First-principles data

r²SCAN gives Sn-119 Mossbauer data on SnGaRu2La2 (Cm) an isomer shift against CaSnO3 or SnO2 (Sn) of 1.82 mm/s, a quadrupole splitting (Sn) of -1.53 mm/s, a field gradient Vzz (Sn) of 16.3 ×10²¹ V/m² and a field gradient's asymmetry (Sn) of 0.91.
r²SCAN+rVV10 predicts that Sn-119 Mossbauer data on tin(II) tetrafluoroborate (Sn(BF4)2) (C2/m) has an isomer shift against CaSnO3 or SnO2 (Sn) of 4.81 mm/s, a quadrupole splitting (Sn) of 0.47 mm/s, a field gradient Vzz (Sn) of -5.57 ×10²¹ V/m² and a field gradient's asymmetry (Sn) of 0.38.
r²SCAN gives Sn-119 Mossbauer data on SnPd2Ba2 (Fdd2) an isomer shift against CaSnO3 or SnO2 (Sn) of 1.71 mm/s, a quadrupole splitting (Sn) of 0.45 mm/s, a field gradient Vzz (Sn) of -5.39 ×10²¹ V/m² and a field gradient's asymmetry (Sn) of 0.23.
r²SCAN gives the 119Sn Mössbauer spectrum of AgGa6Sn (P-1) an isomer shift against CaSnO3 or SnO2 (Sn) of 2.54 mm/s, a quadrupole splitting (Sn) of 1.07 mm/s, a field gradient Vzz (Sn) of -12.8 ×10²¹ V/m² and a field gradient's asymmetry (Sn) of 0.19.
r²SCAN predicts that Sn-119 Mossbauer data on Sn2Pt5Rh (Pbam) has an isomer shift against CaSnO3 or SnO2 (Sn) of 1.43 mm/s, a quadrupole splitting (Sn) of -0.13 mm/s, a field gradient Vzz (Sn) of 1.54 ×10²¹ V/m² and a field gradient's asymmetry (Sn) of 0.45.
r²SCAN predicts that Sn-119 Mossbauer data on Sn2PtMg8 (Immm) has an isomer shift against CaSnO3 or SnO2 (Sn) of 1.95 mm/s, a quadrupole splitting (Sn) of -0.19 mm/s, a field gradient Vzz (Sn) of 2.06 ×10²¹ V/m² and a field gradient's asymmetry (Sn) of 0.86.
r²SCAN+rVV10 gives the 119Sn Mössbauer spectrum of BaMgSnAs2 (Cmc21) an isomer shift against CaSnO3 or SnO2 (Sn) of 2.60 mm/s, a quadrupole splitting (Sn) of 1.30 mm/s, a field gradient Vzz (Sn) of -15.5 ×10²¹ V/m² and a field gradient's asymmetry (Sn) of 0.26.
r²SCAN predicts that Sn-119 Mossbauer data on SnZn5Ba2 (Cmcm) has an isomer shift against CaSnO3 or SnO2 (Sn) of 1.98 mm/s, a quadrupole splitting (Sn) of 0.83 mm/s, a field gradient Vzz (Sn) of -9.88 ×10²¹ V/m² and a field gradient's asymmetry (Sn) of 0.27.